Simulation summary

Formula; Case; Functional; Remark; 298 K enthalpy referenced to the isolated reactants [kJ mol⁻¹]
intermediate of the gas-phase ligand exchange Rh(acac)(cod) + SiH2Cl2 → RhH(cod) + SiHCl2OC(CH3)(CHC(CH3)(O)); "singlet, whose only reacting bonds are the old Rh-O and the new Rh-H, off the path; acac: acetylacetonate, cod: 1,5-cyclooctadiene"; PW6B95-D3(BJ)//ωB97X-D3(BJ); not checked against measurements; -17.8
reactant complex (RC) for the ligand-exchange reaction ScBr₃ + In(CH₃)₃ → Sc(CH₃)Br₂ + In(CH₃)₂Br in the gas phase; singlet; r²SCAN-D4//ωB97X-D3(BJ); not checked against measurements; -91.7
the reactant complex of the gas-phase abstraction SnCl2 + GeH3 → SnCl + GeH3Cl; doublet; r²SCAN-D4//ωB97X-D3(BJ); not checked against measurements; -82.3
reactant complex of the gas-phase abstraction Ni(EtCp)2 + F → Ni(cyclo[C(CHCH3)CHCHCHCH])(EtCp) + HF; doublet; r²SCAN-D4//ωB97X-D3(BJ); not checked against measurements; -255.5
reactant complex of the gas-phase ligand exchange MoO2(acac)2 + Al(CH3)2Cl → MoO2(acac)Cl + Al(acac)(CH3)2; "singlet; acac: acetylacetonate"; r²SCAN-D4//ωB97X-D3(BJ) (ωB97X-V for some structures); not checked against measurements; -138.0
prereaction complex for gas-phase formation of V(CH₃O)Cl₃ and HCl from VCl₄ and CH₃OH by protonolysis; doublet; r²SCAN-D4//ωB97X-D3(BJ); not checked against measurements; -46.0
the reactant complex of the gas-phase abstraction SnCl4 + SiCl3 → SnCl3 + SiCl4; doublet; PBE0-D3(BJ)//ωB97X-D3(BJ); not checked against measurements; -16.9
the product complex of the gas-phase ligand exchange Rh(CH3)Cl2 + Al(CH3)3 → Rh(CH3)2Cl + Al(CH3)2Cl; triplet; PBE0-D3(BJ)//ωB97X-D3(BJ); not checked against measurements; -199.5
gas-phase Ta(CH₃O)₅ + SiH₂Cl₂ ligand-exchange product complex before dissociation into Ta(CH₃O)₄Cl and SiH₂ClOCH₃; singlet; PW6B95-D3(BJ)//ωB97X-D3(BJ); not checked against measurements; -123.8
reactant complex of the gas-phase ligand exchange Ir(Me-amd)(CO)2 + Zn(C2H5)2 → Ir(C2H5)(CO)2 + Zn(Me-amd)(C2H5); "singlet; Me-amd: N,N'-dimethylacetamidinate"; ωB97M-V//ωB97X-D3(BJ); not checked against measurements; -45.5
the reactant complex of the gas-phase protolysis TiCp(OH)2Cl + H2O → TiCp(OH)3 + HCl; singlet; r²SCAN-D4//ωB97X-D3(BJ); not checked against measurements; -33.9
product complex for the gas-phase protonolysis reaction W(CH₃O)₂F₄ + CH₃OH → W(CH₃O)₃F₃ + HF; singlet; PW6B95-D3(BJ)//ωB97X-D3(BJ); not checked against measurements; -26.9
prereaction complex for gas-phase formation of Mo(NH₂)₄Cl and HCl from Mo(NH₂)₃Cl₂ and NH₃ by protonolysis; doublet; PBE0-D3(BJ)//ωB97X-D3(BJ); not checked against measurements; -47.7
product complex of the gas-phase protolysis Rh(C2H4)2(acac) + HI → Rh(C2H4)2I + Hacac; "singlet; Hacac: acetylacetone (enol), acac: acetylacetonate"; r²SCAN-D4//ωB97X-D3(BJ); not checked against measurements; -59.9
reactant complex of the gas-phase protolysis ScCp2Cl + CH3CH2OH → Sc(CH3CH2O)Cp2 + HCl; singlet; r²SCAN-D4//ωB97X-D3(BJ); not checked against measurements; -81.8
prereaction complex for gas-phase formation of Ti(NH₂NH)(CH₃)Cl₂ and HCl from Ti(CH₃)Cl₃ and N₂H₄ by protonolysis; singlet; PW6B95-D3(BJ)//ωB97X-D3(BJ); not checked against measurements; -70.4